DFT results

(0 0 1)-oriented BaCrO4 surface (Cmcm), 4.0 Å film by PET-MAD-S 1.6 (machine-learned potential) → γ_surf 0.33 J m-2
Cu2NbNi4Ta (Pmm2) by r²SCAN → density of electronic states g(E) within roughly 0.4 eV on either side of the Fermi level 0.564 states/eV per atom, energy of mixing ΔE_mix (reference states: NbNi2Cu and TaNi2Cu, both in space group Pmmn) 0.115 meV atom⁻¹
Al6AsGaP6 (R3m), neutral gallium antisite on the aluminum site (site 5 of 6), 42-atom cell, from the pure elements by r2SCAN+D3(BJ) → formation energy E_f 0.42 eV
Mo3S5Se (P3m1), neutral selenium antisite on the sulfur site (site 1 of 5), 36-atom cell by DD-RSH-CAM → theoretical largest energy gap near the Fermi level 1.182 eV, theoretical E_LUMO − E_HOMO 1.182 eV
(1 1 0)-oriented Co4Mn surface (I4/m), 3.9 Å film by BEEF-vdW → density of electronic states g(E) within roughly 0.2 eV on either side of the Fermi level 1.035 states/eV per atom, near-E_F spin polarization -60.59 %, maximum local spin moment 3.309 μB
AlCo2Si2 (P-3m1) by WC → density of electronic states g(E) within roughly 0.4 eV on either side of the Fermi level 0.330 states/eV per atom
ZrPtIn (F-43m), (110) surface, 9.0 Å film by r2SCAN+SOC → density of electronic states g(E) within roughly 0.2 eV on either side of the Fermi level 0.978 states/eV per atom
SrCaSi4 (I-4m2), (100) surface, 4.3 Å film by GGA-PBEsol → vacuum work function 3.27 eV
Ni3Si4Ti (Pmc21), neutral nickel monovacancy (12-fold site), 32-atom cell by r²SCAN → density of electronic states g(E) within roughly 0.4 eV on either side of the Fermi level 0.408 states/eV per atom
Y12In3Al (P4/mmm), neutral In vacancy (site 1 of 2), 32-atom cell, from the pure elements by GGA-PBEsol → formation energy E_f 3.86 eV
TaNb2VC2 (P3m1), (11-20) surface, 7.7 Å film by GGA-PBEsol → γ_surf 3.39 J m-2
Zr2ZnAl (Amm2), (010) surface, 6.7 Å film by GGA-PBEsol → γ_surf 1.80 J m-2
CoPdNi2 (P-6m2), (11-20) surface, 7.7 Å film by HSE06 → theoretical energy band gap 0.00 eV
C2MoSiTi2 (P63mc), neutral carbon monovacancy (next to 6 Ti), 48-atom cell, from the pure elements by LDA (remark: doubtful: it includes the strain energy of another functional's geometry) → formation energy E_f 2.16 eV
ordered PbS0.625Se0.375 (P-1), neutral sulfur monovacancy (site 1 of 3), 32-atom cell by rev-vdW-DF2 → theoretical E_LUMO − E_HOMO 0.000 eV
BaY2S3 (P-3m1), (10-10) surface, 6.9 Å film by HSE06 (remark: doubtful: it includes the strain energy of another functional's geometry) → γ_surf 1.17 J m-2